Calculated properties

[PBEsol on HSE06 geometries] β-CSi, Ni substituting for Si (NiSi), 3C polytype, charge +1, spin 1/2, about C3v symmetry: spin population summed over all C atoms = 0.51 electrons, spin population summed over all Ni atoms = 0.39 electrons, spin population summed over all Si atoms = 0.11 electrons
[r²SCAN on HSE06 geometries] C in Fd-3m, W substitutional (WC), charge +1, spin 1/2, about D2d symmetry: spin population summed over all C atoms = 0.32 electrons, spin population summed over all W atoms = 0.68 electrons